DFT results

At the PBEsol level, NiBi₂O₆ (space group P4₂/mnm, #136) (antiferromagnetic order between adjacent (001) planes) shows a net moment of 0.0 μB per atom.